Simulation summary

In2MoTeO8 (Cmmm, no. 65); r2SCAN; electrons per atom (filled shells, Te 5s) 1.2; band centre from the Fermi level (filled shells, Te 5s) -10.03 eV; electrons per atom (filled shells, Te 5p) 1.5; band centre from the Fermi level (filled shells, Te 5p) -7.36 eV; electrons per atom (filled shells, O 2p) 4.9; band centre from the Fermi level (filled shells, O 2p) -4.73 eV
CaMg4V3O12 (Cc, no. 9); r2SCAN+U; electrons per atom (filled shells, V 3d) 2.9; band centre from the valence band top (filled shells, V 3d) -5.10 eV; electrons per atom (filled shells, O 2p) 5.1; band centre from the valence band top (filled shells, O 2p) -4.25 eV
Pd5Cu2Au (Immm, no. 71); r2SCAN; electrons per atom (filled shells, Pd 4d) 9.4; band centre from the Fermi level (filled shells, Pd 4d) -2.48 eV; electrons per atom (filled shells, Cu 3d) 9.8; band centre from the Fermi level (filled shells, Cu 3d) -2.04 eV; electrons per atom (filled shells, Au 5d) 9.7; band centre from the Fermi level (filled shells, Au 5d) -4.03 eV
C8H17N3O4S2 (P21, no. 4); r2SCAN+rVV10; electrons per atom (filled shells, C 2p) 3.1; band centre from the valence band top (filled shells, C 2p) -4.47 eV; electrons per atom (filled shells, H 1s) 0.7; band centre from the valence band top (filled shells, H 1s) -4.94 eV; electrons per atom (filled shells, O 2p) 4.9; band centre from the valence band top (filled shells, O 2p) -2.38 eV
Sc4AuSiN (Cmcm, no. 63); r2SCAN; electrons per atom (filled shells, N 2p) 4.2; band centre from the Fermi level (filled shells, N 2p) -4.18 eV
Ba4SbBr3 (P2/c); r2SCAN+rVV10; electrons per atom (filled shells, Br 4p) 5.7; band centre from the Fermi level (filled shells, Br 4p) -6.24 eV
CuPtSbS2 (Cmc21, no. 36); r2SCAN; electrons per atom (filled shells, Sb 5p) 2.9; band centre from the Fermi level (filled shells, Sb 5p) -4.84 eV; electrons per atom (filled shells, S 3p) 4.7; band centre from the Fermi level (filled shells, S 3p) -4.19 eV
Ba2Au5Bi3 (Ibam, no. 72); r2SCAN+rVV10; electrons per atom (filled shells, Bi 6p) 3.8; band centre from the Fermi level (filled shells, Bi 6p) -3.09 eV